r2SCAN+D3(BJ) gives trigonal RbAg₃O₂ (P3̄m1) a computed energy gap of 1.5 eV.